DFT results

1. clean m-HfO2(-111), surface Hf atom (bonded to 6 O, and to N of the adsorbate; 0.8 Å below the adsorbate-free surface's top heavy atom) beside intact adsorbed SiMe3(NMe2), coverage 0.76 × 10¹⁴ cm⁻²: r2SCAN+rVV10 length of the shortest hafnium–oxygen bond 1.99 Å, longest Hf-O bond distance 2.30 Å, Hf(surface)-N(adsorbate) bond distance 2.51 Å
2. α-cristobalite SiO2(101) with 4.9 single silanols per nm², Hf atom (in C3H11HfO3Si; bonded to 3 O, and to 2 O of the surface) of the adsorbed product of the step Hf-O-H* + SiMe3(NMe2) → Hf-O-SiMe3* + HNMe2 (earlier: HfCl4 binds at O-H and loses Cl as HCl, then H2O replaces the grafted group's Cl with OH, releasing HCl (three times)), coverage 0.61 per nm²: r2SCAN+rVV10 (remark: the product may have lower forms) length of the shortest hafnium–oxygen bond 1.92 Å, longest Hf-O bond distance 2.02 Å, closest Hf–O contact distance to the surface 1.94 Å, max. Hf-O bond length (adsorbate-substrate) 2.40 Å, height z (z = 0 at the top heavy atom of the adsorbate-free surface) 1.2 Å